Compound  Symmetry  System  Method  Remark  Result
tetragonal BaTiO3  P4mm  Si on Ti's site  HSE  the perfect host is probably unstable at 0 K  distance from the Si atom to its nearest neighbour, O (charge +2) 1.65 Å; displacement of the Si atom from the lattice site (charge +2) 0.49 Å; distance from the Si atom to its nearest neighbour, O (charge 0) 1.65 Å; displacement of the Si atom from the lattice site (charge 0) 0.45 Å
tetragonal HfO2  -  Si_i defect  DD-RSH-CAM  this charge state isn't settled  distance from the Si atom to its nearest neighbour, O (charge +4) 1.71 Å; distance from the Si atom to its nearest neighbour, O (charge -2) 1.78 Å
ferroelectric LiTaO3  -  Si_O defect  DD-RSH-CAM  -  distance from the Si atom to its nearest neighbour, O (charge +6) 1.78 Å; displacement of the Si atom from the lattice site (charge +6) 3.24 Å; distance from the Si atom to its nearest neighbour, O (charge +4) 1.81 Å; displacement of the Si atom from the lattice site (charge +4) 2.05 Å; distance from the Si atom to its nearest neighbour, O (charge +2) 1.69 Å; displacement of the Si atom from the lattice site (charge +2) 1.09 Å
ordered Hf0.5Zr0.5O2  P2_1  Si_Hf defect, alloy with an ordered atomic arrangement  DD-RSH-CAM  this charge state isn't settled  distance from the Si atom to its nearest neighbour, O (charge -1) 1.65 Å; displacement of the Si atom from the lattice site (charge -1) 0.66 Å; distance from the Si atom to its nearest neighbour, O (charge -2) 1.73 Å; displacement of the Si atom from the lattice site (charge -2) 0.55 Å
ZrO2  Pca2_1  Si_Zr defect  DD-RSH-CAM  this charge state isn't settled  distance from the Si atom to its nearest neighbour, O (charge +4) 1.67 Å; displacement of the Si atom from the lattice site (charge +4) 0.75 Å; distance from the Si atom to its nearest neighbour, O (charge +2) 1.66 Å; displacement of the Si atom from the lattice site (charge +2) 0.23 Å; distance from the Si atom to its nearest neighbour, O (charge 0) 1.69 Å; displacement of the Si atom from the lattice site (charge 0) 0.25 Å
A-type La2O3  -  Si_i defect  HSE  -  distance from the Si atom to its nearest neighbour, O (charge +4) 1.62 Å; distance from the Si atom to its nearest neighbour, O (charge +2) 1.70 Å; distance from the Si atom to its nearest neighbour, O (charge 0) 1.75 Å
WO3  P2_1/c  Si_O defect, 4e Wyckoff site, 2 W neighbours, mean distance 1.97 Å  r²SCAN  this charge state isn't settled  distance from the Si atom to its nearest neighbour, O (charge +4) 1.62 Å; displacement of the Si atom from the lattice site (charge +4) 1.53 Å
cubic Y2O3  -  Si_i defect  r²SCAN  -  distance from the Si atom to its nearest neighbour, O (charge +4) 1.64 Å; distance from the Si atom to its nearest neighbour, O (charge +2) 1.72 Å; distance from the Si atom to its nearest neighbour, O (charge 0) 1.74 Å; distance from the Si atom to its nearest neighbour, O (charge -1) 1.75 Å; distance from the Si atom to its nearest neighbour, O (charge -2) 1.75 Å